Al<sub>2</sub>MoNbW<sub>12</sub> (space group No. 12); r²SCAN+SOC; density of states within about 0.4 eV of the Fermi level: 0.509 states/eV per atom; energy of mixing from MoW6Al and NbW6Al in the R-3m structure: -0.538 meV/atom